Calculations on a freestanding 2.34-nm-thick (110)-oriented thin film of purple plague (Fm-3m) (number of atomic layers: 11, T: 300 K, transport axis: [1-10]) with PBEsol on rescaled r2SCAN geometries (remark: not checked against measurements) yield a ballistic conductance normalised to width of 19.0 G₀/nm, a specific ballistic conductance Gb/A of 0.630 ×10¹⁵ S/m², a (G_bal/A)/(G_bal/A)_bulk of 0.878 and a bulk-normalized conductivity (CRTA, same τ as bulk) of 0.767.

Calculations on a freestanding 3.08-nm-thick (100)-oriented thin film of tantalum nitride (Fm-3m) (number of atomic layers: 14, T: 300 K, transport axis: [001]) with PBEsol + non-self-consistent spin-orbit coupling on rescaled r2SCAN geometries (remark: not checked against measurements; partly reconstructed from the ideal cut) yield a G_ball/W (ΔEF = -0.2 eV) of 46.9 G₀/nm, a G_ball/W (ΔEF = -0.1 eV) of 48.1 G₀/nm, a G_ball/W (ΔEF = +0.1 eV) of 47.4 G₀/nm and a G_ball/W (ΔEF = +0.2 eV) of 46.4 G₀/nm.

With PBEsol on rescaled r2SCAN geometries, we obtain for a freestanding 2.4-nm-thick (111)-oriented thin film of Al2Sc (Fd-3m) (slab of 21 atomic planes cleaved to leave Al 1.64 Å above the underlying Sc plane on each face, conduction along [10-1] at 300 K) (remark: not checked against measurements) a G_ball/W (ΔEF = -0.2 eV) of 15.2 G₀/nm, a G_ball/W (ΔEF = -0.1 eV) of 15.0 G₀/nm, a G_ball/W (ΔEF = +0.1 eV) of 10.8 G₀/nm and a G_ball/W (ΔEF = +0.2 eV) of 10.6 G₀/nm.

With RPBE on rescaled r2SCAN geometries, we obtain for a free-standing 1.08 nm thick (0001) film of Os (P63/mmc) (5 atomic layers, with 7.7 Cl atoms/nm² adsorbed in an ordered layer on the top face, 300 K, current along [1-100]) (remark: not checked against measurements; the adsorbed atoms are so close that they probably repel and overlap) a ballistic conductance normalised to width of 17.0 G₀/nm, a specific ballistic conductance Gb/A of 1.21 ×10¹⁵ S/m², a (G_bal/A)/(G_bal/A)_bulk of 1.08, a bulk-normalized conductivity (CRTA, same τ as bulk) of 0.755 and a ballistic conductance relative to the clean film along the same crystal direction of 0.784.

With RPBE on rescaled r2SCAN geometries, we obtain for a free-standing 1.88 nm thick (001) film of IrSi (Pnma) (24 atomic layers, both faces Si-terminated and cut 0.89 Å above the next Ir layer, 300 K, current along [010]) (remark: not checked against measurements) a G_ball/W (ΔEF = -0.2 eV) of 13.3 G₀/nm, a G_ball/W (ΔEF = -0.1 eV) of 14.3 G₀/nm, a G_ball/W (ΔEF = +0.1 eV) of 15.3 G₀/nm and a G_ball/W (ΔEF = +0.2 eV) of 15.6 G₀/nm.

With RPBE on rescaled r2SCAN geometries, we obtain for a free-standing 1.19 nm thick (111) film of Au (Fm-3m) (5 atomic layers, with 6.8 Cl atoms/nm² adsorbed in an ordered layer on the top face, 300 K, current along [10-1]) (remark: not checked against measurements; the adsorbed atoms are so close that they probably repel and overlap) a ballistic conductance normalised to width of 10.3 G₀/nm, a specific ballistic conductance Gb/A of 0.661 ×10¹⁵ S/m², a (G_bal/A)/(G_bal/A)_bulk of 0.758, a bulk-normalized conductivity (CRTA, same τ as bulk) of 0.536 and a ballistic conductance relative to the clean film along the same crystal direction of 0.735.

Calculations on a free-standing 3.04 nm thick (112) film of TaP (I41md) (28 atomic layers, unlike faces with the top one Ta-terminated, 300 K, current along [11-1]) with PBEsol + non-self-consistent spin-orbit coupling on rescaled r2SCAN geometries (remark: not checked against measurements; functionals differ widely on its moments) yield a G_ball/W (ΔEF = -0.2 eV) of 3.46 G₀/nm, a G_ball/W (ΔEF = -0.1 eV) of 3.98 G₀/nm, a G_ball/W (ΔEF = +0.1 eV) of 3.73 G₀/nm and a G_ball/W (ΔEF = +0.2 eV) of 4.04 G₀/nm.

With PBEsol + non-self-consistent spin-orbit coupling on rescaled r2SCAN geometries, we obtain for a free-standing 0.89 nm thick (100) film of TaC (Fm-3m) (4 atomic layers, 300 K, current along [001]) (remark: not checked against measurements) a G_ball/W (ΔEF = -0.2 eV) of 9.05 G₀/nm, a G_ball/W (ΔEF = -0.1 eV) of 10.1 G₀/nm, a G_ball/W (ΔEF = +0.1 eV) of 10.7 G₀/nm and a G_ball/W (ΔEF = +0.2 eV) of 10.9 G₀/nm.

With PBEsol on rescaled r2SCAN geometries, we obtain for a freestanding 4.01-nm-thick (110)-oriented thin film of ruthenium aluminide (Pm-3m) (number of atomic layers: 19, T: 300 K, transport axis: [1-10]) (remark: not checked against measurements; a slightly lower magnetic state may exist) a ballistic conductance normalised to width of 51.3 G₀/nm, a specific ballistic conductance Gb/A of 0.994 ×10¹⁵ S/m², a (G_bal/A)/(G_bal/A)_bulk of 0.725 and a bulk-normalized conductivity (CRTA, same τ as bulk) of 0.590.

Calculations on a free-standing 0.71 nm thick (001) film of TiSi2 (Cmcm) (4 atomic layers, 300 K, current along [1-10]) with r2SCAN (remark: not checked against measurements) yield a ballistic conductance normalised to width of 5.23 G₀/nm, a specific ballistic conductance Gb/A of 0.569 ×10¹⁵ S/m², a (G_bal/A)/(G_bal/A)_bulk of 2.39 and a bulk-normalized conductivity (CRTA, same τ as bulk) of 3.11.

Calculations on a freestanding 3.1-nm-thick (0001)-oriented thin film of Al3Ir (P6_3/mmc) (24-atomic-layer slab, Al-terminated on both sides, unrelaxed spacing of 1.32 Å to the subsurface Al/Ir layer, T = 300 K, transport along [11-20]) with PBEsol on rescaled r2SCAN geometries (remark: not checked against measurements) yield a ballistic conductance normalised to width of 12.6 G₀/nm, a specific ballistic conductance Gb/A of 0.316 ×10¹⁵ S/m², a (G_bal/A)/(G_bal/A)_bulk of 1.18, a bulk-normalized conductivity (CRTA, same τ as bulk) of 1.23 and a G↑/(G↑ + G↓) in the ballistic limit (↑ = majority spin) of 58 %.

Calculations on a freestanding 1.84-nm-thick (110)-oriented thin film of cobalt (Fm-3m) (number of atomic layers: 15, T: 300 K, transport axis: [001]) with PBEsol (remark: not checked against measurements; a lower magnetic state may have been missed) yield a ballistic conductance normalised to width of 33.3 G₀/nm, a specific ballistic conductance Gb/A of 1.40 ×10¹⁵ S/m², a (G_bal/A)/(G_bal/A)_bulk of 0.806, a bulk-normalized conductivity (CRTA, same τ as bulk) of 0.732 and a G↑/(G↑ + G↓) in the ballistic limit (↑ = majority spin) of 32 %.

With RPBE on rescaled r2SCAN geometries, we obtain for a freestanding 1.13-nm-thick (11-20)-oriented thin film of molybdenum phosphide (P-6m2) (7 atomic layers thick, top surface covered by an ordered fluorine overlayer at 5.6 atoms nm⁻², T = 300 K, current ∥ [1-100]) (remark: not checked against measurements; functionals differ widely on its moments) a ballistic conductance normalised to width of 3.04 G₀/nm, a specific ballistic conductance Gb/A of 0.207 ×10¹⁵ S/m², a (G_bal/A)/(G_bal/A)_bulk of 0.346 and a bulk-normalized conductivity (CRTA, same τ as bulk) of 0.0895.

With RPBE on rescaled r2SCAN geometries, we obtain for a freestanding 0.76-nm-thick (111)-oriented thin film of cobalt monosilicide (P2_13) (non-symmetric slab of 12 atomic layers, top terminated by Co at 0.71 Å above the next Si plane, ordered H adsorbate layer at 3 atoms/nm² on that face, 300 K, conduction along [10-1]) (remark: not checked against measurements; functionals differ widely on its moments) a G_ball/W (ΔEF = -0.2 eV) of 1.58 G₀/nm, a G_ball/W (ΔEF = -0.1 eV) of 2.15 G₀/nm, a G_ball/W (ΔEF = +0.1 eV) of 2.62 G₀/nm and a G_ball/W (ΔEF = +0.2 eV) of 1.64 G₀/nm.

Calculations on a freestanding 1.06-nm-thick (100)-oriented thin film of titanium nitride (Fm-3m) (5 atomic layers thick, top surface covered by an ordered fluorine overlayer at 5.6 atoms nm⁻², T = 300 K, current ∥ [001]) with r2SCAN (remark: not checked against measurements) yield a G_ball/W (ΔEF = -0.2 eV) of 12.0 G₀/nm, a G_ball/W (ΔEF = -0.1 eV) of 12.4 G₀/nm, a G_ball/W (ΔEF = +0.1 eV) of 14.2 G₀/nm and a G_ball/W (ΔEF = +0.2 eV) of 14.5 G₀/nm.

With PBEsol on rescaled r2SCAN geometries, we obtain for a freestanding 3.16-nm-thick (010)-oriented thin film of hafnium disilicide (Cmcm) (slab of 21 atomic planes cleaved to leave Si 2.10 Å above the underlying Hf plane on each face, conduction along [100] at 300 K) (remark: not checked against measurements) a ballistic conductance normalised to width of 14.9 G₀/nm, a specific ballistic conductance Gb/A of 0.369 ×10¹⁵ S/m², a (G_bal/A)/(G_bal/A)_bulk of 0.983 and a bulk-normalized conductivity (CRTA, same τ as bulk) of 0.833.